{"formula": "zincblende cadmium monosulfide", "case": "C_i defect", "xc": "DD-RSH-CAM", "remark": "a lower state may be missing; this method missed its lab check", "maximum stable charge state, q_max [e]": 4, "minimum stable charge state [e]": 0.00}
{"formula": "gas-phase dissociative ionization e⁻ + ZnEt(CF3) → ZnEt⁺ + CF3 + 2 e⁻", "xc": "ωB97M-V//ωB97X-D3(BJ)", "remark": "not checked against measurements", "0 K thermochemical limit for the reaction [eV]": 10.21}
{"formula": "wurtzite gallium mononitride", "case": "F_i-P_N, charge +3, atom: P with 2 N at 1.71 to 1.79 Å and 3 Ga at 2.15 to 2.59 Å, part of the defect", "xc": "PBEsol ΔSCF on r2SCAN geometries", "remark": "such values missed their lab check, which had only other elements", "P 2p core-level shift with respect to P_Ga in the +2 charge state [eV]": -2.43}
{"formula": "the aqueous cleavage of the Ge-O bond of Ge(OH)3-OGe(OH)3 (a cluster model of GeO2) by HF with H3O⁺", "case": "3 further explicit waters, etchant at 1 mol/L, its parts already together, associative path", "xc": "ωB97M-V/SMD//B3LYP-D4", "remark": "this method missed its lab check", "largest free energy barrier at 25 °C measured from the reactants or any preceding minimum [kJ/mol]": 32.9, "log10 of the Eyring rate constant per bond (s⁻¹) at 25 °C and 1 M preassociated etchant": 7.0}
{"formula": "t-phase (P42/nmc) HfO2 with Al and Ce dopants on 12.5% and 6.25% of the cation sites and compensating vacancies on 3.12% of the O sublattice", "case": "stress-free, one quasi-random Hf26Al4Ce2O62 cell", "xc": "r2SCAN", "remark": "not checked against measurements; the tetragonal cell is distorted, and is tetragonal only on average", "⟨ε_∞⟩": 4.61}
{"formula": "Ti-substituted Pca2₁ ZrO2, 25% of cation sites", "case": "stress-free, one quasi-random Zr24Ti8O64 cell", "xc": "r2SCAN+rVV10", "V per cation [Å^3]": 33.28, "avg. polar displacement of anions vs. ideal fluorite lattice sites [angstrom]": 0.191}
{"formula": "clean TiN(100) surface", "case": "C atom (bonded to H and 2 C; one of 5 alike) of intact adsorbed aniline, coverage 0.86 per nm²", "xc": "r2SCAN ΔSCF on r2SCAN+rVV10 geometries", "remark": "not checked against measurements", "work-function-corrected C 1s binding-energy shift (φ of the adsorbate-free surface added) relative to C bonded to H and 2 C in the free aniline molecule, with bonds of 1.39 and 1.40 Å to heavy atoms [eV]": -1.96, "initial-state part of the C 1s shift (relative to C bonded to H and 2 C in gaseous aniline, 1.39 and 1.40 Å from its heavy neighbours, after adding the adsorbate-free surface's work function) [eV]": 0.88, "final-state (screening) part of the C 1s shift (relative to C bonded to H and 2 C in gaseous aniline, 1.39 and 1.40 Å from its heavy neighbours, after adding the adsorbate-free surface's work function) [eV]": -2.84}
{"formula": "zincblende aluminum monophosphide", "sg": "F-43m, no. 216", "case": "O_i defect, charge -2, no free-carrier scattering, 1e20 defects/cm³", "xc": "r2SCAN + T-matrix and Boltzmann transport", "remark": "this method missed its lab check on dopants that give free carriers; the defect's scattering is probably a little low", "lattice thermal conductivity κ_L at 200 K [W/m-K]": 70.4, "lattice thermal conductivity κ_L at 400 K [W/m-K]": 38.9, "lattice thermal conductivity κ_L at 600 K [W/m-K]": 27.9}